According to vdW-DF-C09, Br incorporated on the S sublattice in spinel FeLu$_2$S$_4$ (1 in 16) has a density of states within about 0.4 eV of the Fermi energy of 0.498 states/eV per atom, a DOS spin polarization near E$_F$ of -97.61 %, a total spin magnetic moment of the cell of 15.02 Bohr magnetons and a maximum site-projected spin moment of 3.295 Bohr magnetons.
At the mBEEF level, Pt$_2$IrY$_3$Mg$_3$ (P31m, no. 157) shows a density of states within about 0.4 eV of the Fermi energy of 0.643 states/eV per atom.